MoO2Cl2* on CH3-precovered Si-terminated t-MoSi2(112) (6.5 CH3 per nm²), 1.24 nm² cell | optB88-vdW//rev-vdW-DF2 (remark: the same calculation in rev-vdW-DF2 missed its lab check on clean surfaces; the surface itself rearranges; the layer rearranges into a higher form than its reference, and a lower one may exist; it may split as it lands; an adsorbed state may be short-lived; the layer has a lower arrangement that the search missed; may include a further rebuilding of the surface) | E_ads − E_ads(clean surface), positive if weaker 0.35 eV
NH3 on Cp-precovered Mo(321) (2.4 Cp/nm²), 1.67 nm² cell | optB88-vdW//rev-vdW-DF2 (remark: the same calculation in rev-vdW-DF2 missed its lab check on clean surfaces; the layer has a lower arrangement that the search missed; the clean surface's cell may differ in width) | E_ads − E_ads(clean surface), positive if weaker 0.49 eV
N2H4 on Ru(10-15) with 2.4 Me-amd nm⁻² preadsorbed, 1.69 nm² cell, Me-amd: N,N'-dimethylacetamidinate | r2SCAN+rVV10//rev-vdW-DF2 (remark: the same calculation in rev-vdW-DF2 missed its lab check on clean surfaces; the clean surface's cell may differ in width) | E_ads − E_ads(clean surface), positive if weaker 0.63 eV
CH3OH on Rh(111) with 2.5 Me-amd nm⁻² preadsorbed, 1.57 nm² cell, Me-amd: N,N'-dimethylacetamidinate | RPBE//rev-vdW-DF2 (remark: the same calculation in rev-vdW-DF2 missed its lab check on clean surfaces; the clean surface's cell may differ in width; it binds differently on the clean surface) | E_ads − E_ads(clean surface), positive if weaker -0.01 eV
atomic H on Cp-precovered Ir(111) (2.5 Cp/nm²), 1.61 nm² cell | rev-vdW-DF2 (remark: this method missed its lab check on clean surfaces; the clean surface's cell may differ in width) | E_ads − E_ads(clean surface), positive if weaker 0.04 eV
SiHI2 adsorbed on Si-terminated CoSi2(111) precovered with 9.0 Cl per nm², 1.12 nm² cell | r2SCAN+rVV10//rev-vdW-DF2 (remark: the same calculation in rev-vdW-DF2 missed its lab check on clean surfaces; an adsorbed state may be short-lived; may include a further rebuilding of the surface) | E_ads − E_ads(clean surface), positive if weaker 2.10 eV
SiH3SiHSiH3/Cl-covered δ-Ni2Si(100) (b < a < c, Ni-terminated, 5.7 Cl/nm²), 1.05 nm² cell | optB88-vdW//rev-vdW-DF2 (remark: the same calculation in rev-vdW-DF2 missed its lab check on clean surfaces; a bond is so stretched that an adsorbate may be little more than its pieces; an adsorbed state may be short-lived) | E_ads − E_ads(clean surface), positive if weaker 1.95 eV
WCl6* on N(CH3)2-precovered Si-terminated t-WSi2(112) (3.2 N(CH3)2 per nm²), 1.24 nm² cell | r2SCAN+rVV10//rev-vdW-DF2 (remark: the same calculation in rev-vdW-DF2 missed its lab check on clean surfaces; it may split as it lands; an adsorbed state may be short-lived) | E_ads − E_ads(clean surface), positive if weaker 0.18 eV
Si2Cl6 adsorbed on Co/Si-terminated CoSi(100) precovered with 6.8 Cl per nm², 1.17 nm² cell | RPBE//rev-vdW-DF2 (remark: the same calculation in rev-vdW-DF2 missed its lab check on clean surfaces; an adsorbed state may be short-lived; it binds differently on the clean surface) | E_ads − E_ads(clean surface), positive if weaker 0.23 eV
Al(CH3)2Cl adsorbed on Al/Ni-terminated NiAl(110) precovered with 2.4 acac per nm², 1.64 nm² cell, acac: acetylacetonate | RPBE//rev-vdW-DF2 (remark: the same calculation in rev-vdW-DF2 missed its lab check on clean surfaces; the clean surface's cell may differ in width) | E_ads − E_ads(clean surface), positive if weaker 0.84 eV
Ni(CO)4 on Ni/Si-terminated NiSi(111) with 6.9 preadsorbed CO per nm², 1.16 nm² cell | RPBE//rev-vdW-DF2 (remark: the same calculation in rev-vdW-DF2 missed its lab check on clean surfaces; the surface itself rearranges; an adsorbed state may be short-lived; it binds differently on the clean surface) | E_ads − E_ads(clean surface), positive if weaker -0.10 eV
SiH4 on the CH3O-modified NbSi2(10-12) slab (silicon termination, initial CH3O surface density 7.8 per nm²), 1.53 nm² cell | r2SCAN+rVV10//rev-vdW-DF2 (remark: the same calculation in rev-vdW-DF2 missed its lab check on clean surfaces; the surface itself rearranges; an adsorbed state may be short-lived; it may split as it lands; it binds differently on the clean surface) | E_ads − E_ads(clean surface), positive if weaker 0.73 eV